DFT results

SrYMnSe4 [P21/m] by r2SCAN+rVV10 => largest sphere-integrated spin magnetic moment 3.90 μB
Mn2As [P4/nmm] by r²SCAN => largest sphere-integrated spin magnetic moment 3.99 μB [measured: ordered moment = 3.7 μB (tetragonal, powder, for Mn, Mn(I) site, neutron diffraction)]